First-principles data

BaRhO₆Br [P312] by MACE-MPA-0 (machine-learned potential) → elastic stiffness constant C11 84.35 GPa, elastic stiffness constant C12 75.04 GPa, elastic stiffness constant C13 31.55 GPa, elastic stiffness constant C33 104.4 GPa, elastic stiffness constant C44 22.21 GPa
Ti2CuAl [Pmmm], at 4 GPa by r2SCAN → V/N 14.6 Å³/atom
ordered Ga₀.₅Al₀.₅P₀.₂₅As₀.₇₅ [P3m1], -1% [0001] uniaxial strain by PBEsol → electron effective mass m* 0.14 m0
MoTa2Se4 [C2/m] by PET-OMat-S (machine-learned potential) → ΔHf -0.57 eV per atom